Relaxed structures from a DFT study of Mo(CO)6 adsorbed on hydroxylated wurtzite ZnO(0001), with 5.6 bridging OH per nm²

They can include metastable forms and reference structures, such as a clean host or a free molecule. Learned potentials proposed many of the starting structures, and made any amorphous part.

A slab (C6H12MoO60Zn48), relaxed in r2SCAN+rVV10 with the first 54 atoms held:
127
Lattice="11.174 0 0 -5.587 9.677 0 0 0 33" pbc="T T F"
H 0.863 1.576 5
H 6.45 1.576 5
H 0.863 4.802 5
H 6.45 4.801 5
H 0.863 8.027 5
H 6.45 8.027 5
O 0.86 1.577 5.964
O 6.447 1.577 5.964
O 3.672 3.197 5.997
O 9.259 3.197 5.997
O 0.86 4.803 5.964
O 6.447 4.803 5.964
O -1.915 6.423 5.997
O 3.672 6.423 5.997
O 0.86 8.028 5.964
O 6.447 8.029 5.964
O -1.915 9.648 5.997
O 3.672 9.649 5.997
Zn 4.475 1.585 6.592
Zn 10.062 1.585 6.592
Zn 1.898 3.19 6.626
Zn 7.486 3.19 6.626
Zn -1.112 4.81 6.592
Zn 4.475 4.81 6.592
Zn -3.688 6.416 6.626
Zn 1.899 6.416 6.626
Zn -1.112 8.036 6.592
Zn 4.475 8.036 6.592
Zn -3.688 9.642 6.626
Zn 1.898 9.642 6.626
O 4.606 1.587 8.586
O 10.193 1.587 8.586
O 1.752 3.179 8.559
O 7.339 3.179 8.559
O -0.981 4.812 8.586
O 4.606 4.812 8.586
O 1.752 6.405 8.559
O 7.339 6.405 8.559
O -0.981 8.038 8.586
O 4.606 8.038 8.586
O -3.836 9.63 8.559
O 1.752 9.63 8.559
Zn 3.638 3.2 9.166
Zn 9.225 3.2 9.166
Zn -1.949 6.425 9.166
Zn 3.638 6.425 9.166
Zn -1.949 9.651 9.166
Zn 3.638 9.651 9.166
Zn 0.864 1.565 9.272
Zn 6.451 1.565 9.272
Zn 0.864 4.791 9.272
Zn 6.451 4.79 9.272
Zn 0.864 8.016 9.272
Zn 6.451 8.016 9.272
O 3.577 3.212 11.126
O 9.197 3.171 11.138
O -2.005 6.404 11.121
O 3.588 6.448 11.143
O -1.977 9.653 11.115
O 6.448 1.591 11.211
O 0.887 4.816 11.22
O 6.471 4.768 11.226
O 0.869 8.001 11.207
O 6.463 7.998 11.24
O 3.605 9.661 11.161
O 0.891 1.59 11.251
Zn 4.545 1.605 11.704
Zn -1.022 4.8 11.7
Zn 4.554 4.819 11.68
Zn -1.038 8.02 11.677
Zn 4.557 8.037 11.747
Zn 10.162 1.593 11.768
Zn 7.374 6.37 11.929
Zn -3.782 9.623 11.875
Zn 1.734 9.634 11.867
Zn 1.787 3.232 11.958
Zn 7.392 3.163 11.951
Zn 1.774 6.416 11.976
O 4.486 1.637 13.626
O -1.037 4.795 13.612
O 4.539 4.858 13.605
O -1.094 8.024 13.591
O 4.576 8.099 13.72
O 10.212 1.561 13.753
O 1.692 9.631 13.832
O 7.43 3.112 13.938
O 7.379 6.307 13.947
O -3.742 9.59 13.87
O 1.789 3.276 13.976
O 1.785 6.444 13.963
Zn 9.159 0.005 14.147
Zn -1.875 6.4 14.319
Zn 3.686 6.443 14.328
Zn -1.835 9.656 14.32
Zn 0.91 1.565 14.375
Zn 9.319 3.206 14.429
Zn 3.71 3.263 14.371
Zn 6.437 7.972 14.449
Zn 6.291 4.707 14.51
Zn 6.246 1.568 14.58
Zn 0.646 8.032 14.573
Zn 0.648 4.846 14.683
O 5.322 3.255 15.671
O -0.363 6.491 15.698
O -0.278 9.669 15.675
O 5.027 6.295 15.892
O -0.597 3.46 15.961
O 8.702 0.272 16.353
O 0.836 1.341 16.385
O 5.949 8.241 16.381
H 0.166 2.064 16.536
H 5.189 0.014 16.629
H 5.221 3.405 16.616
H 0.493 0.466 16.65
H -0.915 4.005 16.686
H -0.445 6.568 16.653
C 5.089 7.333 16.67
O 2.053 5.128 16.836
C 3.104 9.05 17.109
C 2.523 6.056 17.345
Mo 3.549 7.52 18.291
C 4.653 5.981 19.084
C 4.749 8.826 19.33
O 5.346 5.121 19.387
C 2.068 7.704 19.678
O 5.425 9.553 19.896
O 1.211 7.825 20.432

A slab (C6H12MoO60Zn48), relaxed in r2SCAN+rVV10 with the first 54 atoms held:
127
Lattice="11.174 0 0 -5.587 9.677 0 0 0 33" pbc="T T F"
H 0.863 1.576 5
H 6.45 1.576 5
H 0.863 4.802 5
H 6.45 4.801 5
H 0.863 8.027 5
H 6.45 8.027 5
O 0.86 1.577 5.964
O 6.447 1.577 5.964
O 3.672 3.197 5.997
O 9.259 3.197 5.997
O 0.86 4.803 5.964
O 6.447 4.803 5.964
O -1.915 6.423 5.997
O 3.672 6.423 5.997
O 0.86 8.028 5.964
O 6.447 8.029 5.964
O -1.915 9.648 5.997
O 3.672 9.649 5.997
Zn 4.475 1.585 6.592
Zn 10.062 1.585 6.592
Zn 1.898 3.19 6.626
Zn 7.486 3.19 6.626
Zn -1.112 4.81 6.592
Zn 4.475 4.81 6.592
Zn -3.688 6.416 6.626
Zn 1.899 6.416 6.626
Zn -1.112 8.036 6.592
Zn 4.475 8.036 6.592
Zn -3.688 9.642 6.626
Zn 1.898 9.642 6.626
O 4.606 1.587 8.586
O 10.193 1.587 8.586
O 1.752 3.179 8.559
O 7.339 3.179 8.559
O -0.981 4.812 8.586
O 4.606 4.812 8.586
O 1.752 6.405 8.559
O 7.339 6.405 8.559
O -0.981 8.038 8.586
O 4.606 8.038 8.586
O -3.836 9.63 8.559
O 1.752 9.63 8.559
Zn 3.638 3.2 9.166
Zn 9.225 3.2 9.166
Zn -1.949 6.425 9.166
Zn 3.638 6.425 9.166
Zn -1.949 9.651 9.166
Zn 3.638 9.651 9.166
Zn 0.864 1.565 9.272
Zn 6.451 1.565 9.272
Zn 0.864 4.791 9.272
Zn 6.451 4.79 9.272
Zn 0.864 8.016 9.272
Zn 6.451 8.016 9.272
O 3.561 3.2 11.125
O 3.619 6.412 11.114
O 3.614 9.626 11.139
O 0.865 1.519 11.218
O 6.447 1.586 11.246
O 9.173 3.214 11.15
O 0.867 4.782 11.208
O 6.478 4.782 11.209
O -1.934 6.451 11.151
O 0.903 8.029 11.235
O 6.43 8.048 11.213
O -1.96 9.658 11.154
Zn 10.133 1.584 11.699
Zn 4.558 4.799 11.697
Zn 4.534 1.624 11.754
Zn -1.01 4.803 11.768
Zn 7.367 6.434 11.797
Zn 4.54 8.002 11.801
Zn -0.987 8.073 11.758
Zn 1.736 3.153 11.895
Zn 1.815 6.375 11.888
Zn -3.776 9.606 11.942
Zn 1.809 9.658 11.898
Zn 7.365 3.188 11.96
O 10.065 1.616 13.632
O 4.626 4.746 13.606
O 4.482 1.736 13.703
O -0.989 4.859 13.72
O 7.42 6.482 13.748
O 4.475 7.942 13.737
O 1.832 6.346 13.836
O -0.918 8.113 13.753
O 7.414 0.02 13.913
O 1.622 3.045 13.858
O -3.709 9.548 13.928
O 7.322 3.204 13.998
Zn -1.881 6.494 14.097
Zn 3.531 3.302 14.342
Zn 0.963 7.982 14.346
Zn 0.695 1.425 14.43
Zn 9.269 3.235 14.355
Zn 6.393 4.934 14.387
Zn 3.746 9.633 14.355
Zn 3.758 0.047 14.45
Zn 6.286 1.551 14.49
Zn 3.73 6.247 14.562
Zn 6.297 7.995 14.6
Zn 0.921 4.745 14.667
O 10.949 0.043 15.663
O 2.913 4.643 15.701
O 5.567 6.355 15.682
O 5.164 0.451 15.909
O -0.931 3.252 16.098
O -2.586 7.404 16.314
O -0.048 5.257 16.365
O 0.835 7.861 16.368
H 0.245 8.646 16.503
H 10.846 0.219 16.603
H 4.892 1.015 16.64
H 5.619 6.27 16.639
H 0.378 7.031 16.624
C -0.947 4.396 16.693
H 2.946 4.561 16.658
O 6.223 3.307 16.794
C -2.697 6.509 17.06
C 7.124 3.89 17.247
Mo -2.576 4.882 18.191
C 9.215 3.072 18.963
O 9.625 2.051 19.274
C -1.149 5.843 19.332
C 7.205 5.384 19.576
O -0.376 6.394 19.968
O 6.407 5.693 20.343

A slab (C6H12MoO60Zn48), relaxed in r2SCAN+rVV10 with the first 54 atoms held:
127
Lattice="11.174 0 0 -5.587 9.677 0 0 0 33" pbc="T T F"
H 0.863 1.576 5
H 6.45 1.576 5
H 0.863 4.802 5
H 6.45 4.801 5
H 0.863 8.027 5
H 6.45 8.027 5
O 0.86 1.577 5.964
O 6.447 1.577 5.964
O 3.672 3.197 5.997
O 9.259 3.197 5.997
O 0.86 4.803 5.964
O 6.447 4.803 5.964
O -1.915 6.423 5.997
O 3.672 6.423 5.997
O 0.86 8.028 5.964
O 6.447 8.029 5.964
O -1.915 9.648 5.997
O 3.672 9.649 5.997
Zn 4.475 1.585 6.592
Zn 10.062 1.585 6.592
Zn 1.898 3.19 6.626
Zn 7.486 3.19 6.626
Zn -1.112 4.81 6.592
Zn 4.475 4.81 6.592
Zn -3.688 6.416 6.626
Zn 1.899 6.416 6.626
Zn -1.112 8.036 6.592
Zn 4.475 8.036 6.592
Zn -3.688 9.642 6.626
Zn 1.898 9.642 6.626
O 4.606 1.587 8.586
O 10.193 1.587 8.586
O 1.752 3.179 8.559
O 7.339 3.179 8.559
O -0.981 4.812 8.586
O 4.606 4.812 8.586
O 1.752 6.405 8.559
O 7.339 6.405 8.559
O -0.981 8.038 8.586
O 4.606 8.038 8.586
O -3.836 9.63 8.559
O 1.752 9.63 8.559
Zn 3.638 3.2 9.166
Zn 9.225 3.2 9.166
Zn -1.949 6.425 9.166
Zn 3.638 6.425 9.166
Zn -1.949 9.651 9.166
Zn 3.638 9.651 9.166
Zn 0.864 1.565 9.272
Zn 6.451 1.565 9.272
Zn 0.864 4.791 9.272
Zn 6.451 4.79 9.272
Zn 0.864 8.016 9.272
Zn 6.451 8.016 9.272
O 3.615 3.204 11.113
O 9.213 3.166 11.134
O -2.012 6.409 11.148
O 3.572 6.404 11.123
O 3.581 9.637 11.127
O -2 9.673 11.139
O 0.882 1.585 11.237
O 6.46 1.561 11.229
O 0.851 4.799 11.2
O 6.503 4.796 11.242
O 6.497 8.03 11.247
O 0.844 8.066 11.212
Zn 4.559 8.025 11.638
Zn 10.147 1.548 11.732
Zn 4.557 1.602 11.749
Zn -1.038 4.798 11.741
Zn 4.577 4.802 11.682
Zn -1.058 8.04 11.704
Zn 7.403 3.148 11.909
Zn 1.81 3.226 11.898
Zn 1.715 6.43 11.869
Zn -3.793 9.666 11.947
Zn 7.371 6.412 11.985
Zn 1.782 9.636 11.976
O 4.621 4.857 13.614
O -1.161 8.05 13.629
O 4.567 7.95 13.557
O 10.169 1.447 13.681
O 4.51 1.669 13.677
O -1.061 4.775 13.669
O 1.661 6.472 13.822
O 7.477 3.088 13.9
O 1.858 3.286 13.852
O 1.775 0.044 14.007
O 1.817 9.618 13.964
Zn 3.556 6.388 14.085
O 7.324 6.407 14.085
Zn 9.374 3.114 14.349
Zn 3.719 0.03 14.357
Zn 0.797 1.743 14.402
Zn 6.388 4.658 14.422
Zn -1.869 6.396 14.373
Zn 3.721 9.519 14.384
Zn 3.728 3.323 14.465
Zn 6.294 8.105 14.457
Zn 6.278 1.557 14.601
Zn 0.621 8.045 14.57
Zn 0.74 4.836 14.67
O -0.203 3.078 15.672
O 5.45 3.294 15.689
O -0.298 6.432 15.709
O -0.289 9.666 15.683
O 4.984 8.866 15.91
O 3.914 6.473 16.102
O 2.6 4.745 16.153
H 4.212 7.345 16.47
H -0.206 3.103 16.634
H 5.384 3.365 16.648
H 5.268 9.429 16.637
H -0.323 9.592 16.642
H -0.38 6.474 16.666
C 3.041 5.674 16.849
O 0.657 8.35 18.3
C 1.401 7.516 18.582
O 0.338 3.927 18.652
C 1.197 4.674 18.814
O 4.866 3.676 18.966
Mo 2.712 6.024 18.998
C 4.087 4.514 19.078
C 4.199 7.415 19.103
O 5.021 8.217 19.154
C 2.433 6.157 21.013
O 2.28 6.218 22.147

A slab (H12O54Zn48), relaxed in r2SCAN+rVV10 with the first 54 atoms held:
114
Lattice="11.174 0 0 -5.587 9.677 0 0 0 29" pbc="T T F"
H 0.863 1.576 5
H 6.45 1.576 5
H 0.863 4.802 5
H 6.45 4.801 5
H 0.863 8.027 5
H 6.45 8.027 5
O 0.86 1.577 5.964
O 6.447 1.577 5.964
O 3.672 3.197 5.997
O 9.259 3.197 5.997
O 0.86 4.803 5.964
O 6.447 4.803 5.964
O -1.915 6.423 5.997
O 3.672 6.423 5.997
O 0.86 8.028 5.964
O 6.447 8.029 5.964
O -1.915 9.648 5.997
O 3.672 9.649 5.997
Zn 4.475 1.585 6.592
Zn 10.062 1.585 6.592
Zn 1.898 3.19 6.626
Zn 7.486 3.19 6.626
Zn -1.112 4.81 6.592
Zn 4.475 4.81 6.592
Zn -3.688 6.416 6.626
Zn 1.899 6.416 6.626
Zn -1.112 8.036 6.592
Zn 4.475 8.036 6.592
Zn -3.688 9.642 6.626
Zn 1.898 9.642 6.626
O 4.606 1.587 8.586
O 10.193 1.587 8.586
O 1.752 3.179 8.559
O 7.339 3.179 8.559
O -0.981 4.812 8.586
O 4.606 4.812 8.586
O 1.752 6.405 8.559
O 7.339 6.405 8.559
O -0.981 8.038 8.586
O 4.606 8.038 8.586
O -3.836 9.63 8.559
O 1.752 9.63 8.559
Zn 3.638 3.2 9.166
Zn 9.225 3.2 9.166
Zn -1.949 6.425 9.166
Zn 3.638 6.425 9.166
Zn -1.949 9.651 9.166
Zn 3.638 9.651 9.166
Zn 0.864 1.565 9.272
Zn 6.451 1.565 9.272
Zn 0.864 4.791 9.272
Zn 6.451 4.79 9.272
Zn 0.864 8.016 9.272
Zn 6.451 8.016 9.272
O 3.605 3.193 11.121
O 9.219 3.159 11.129
O 3.619 9.643 11.138
O -1.978 9.67 11.11
O 0.9 1.605 11.203
O 6.484 1.554 11.214
O 0.842 4.806 11.202
O -2.014 6.447 11.154
O 3.575 6.385 11.168
O 6.477 8.009 11.231
O 0.837 8.07 11.224
O 6.476 4.787 11.261
Zn 4.571 1.585 11.731
Zn -1.059 4.811 11.693
Zn 4.565 4.754 11.747
Zn 4.566 8.026 11.663
Zn 10.196 1.562 11.762
Zn -1.067 8.075 11.775
Zn 7.411 3.141 11.897
Zn 1.795 3.216 11.933
Zn 1.686 6.433 11.856
Zn -3.781 9.671 11.885
Zn 7.364 6.408 11.975
Zn 1.809 9.64 11.958
O 4.631 1.636 13.637
O -1.138 4.83 13.617
O 4.558 7.908 13.618
O 10.291 1.503 13.697
O 4.544 4.778 13.733
O -1.156 8.137 13.709
O -3.791 9.659 13.821
O 7.503 3.086 13.882
O 1.807 3.373 13.863
Zn 3.529 6.352 13.923
O 1.655 6.484 13.865
O 1.907 9.609 13.937
O 7.3 6.38 14.078
Zn -1.767 3.119 14.312
Zn -1.894 6.461 14.347
Zn 6.385 4.627 14.424
Zn 6.352 8.132 14.395
Zn 3.81 9.586 14.363
Zn 3.67 0.143 14.509
Zn 3.682 3.109 14.541
Zn 0.629 4.838 14.542
Zn 6.364 1.536 14.556
Zn 0.64 8.095 14.58
Zn 0.924 1.671 14.665
O 5.491 0.001 15.74
O -0.259 3.211 15.711
O 5.534 3.31 15.745
O -0.315 6.418 15.709
O 2.736 1.628 15.752
O 5.312 9.321 15.751
H 5.454 0.02 16.699
H 2.803 1.624 16.71
H -0.393 3.24 16.661
H 5.551 3.368 16.703
H -0.433 6.377 16.662
H 5.155 9.096 16.671
